First-principles data

Q: What does GLLB-SC give for RbSeO2F in Pc, monoclinic?
A: The theoretical GLLB-SC band gap is 4.69 eV.